Computed values

Crystal & Symmetry & Functional & Remark & Total energy with respect to the P3m1 configuration with 6% unlike-atom pairs [meV per atom] \\
\hline
Mo2Se3Te & P-3m1 & optB88-vdW & doubtful: it includes the strain energy of another functional's geometry & 1.100 \\